With LAK ΔSCF on r²SCAN geometries, we obtain for an O atom (bonded to 4 Hf at 2.12 to 2.21 Å; 2.6 Å from the defect's centre; 4.6 Å into the monoclinic HfO2(001) from the electrode's outer plane) at an O vacancy (2.0 Å into the monoclinic HfO2(001) from the electrode's outer plane) in a stack of m-HfO2(001) between two TaN(001) contacts (remark: atoms' shifts narrowly missed their lab check; one small model of the interface; the stack has a lower, rebuilt form; atoms move off their sites) a XPS binding-energy shift of O 1s from the same atom's defect-free value of -0.05 eV.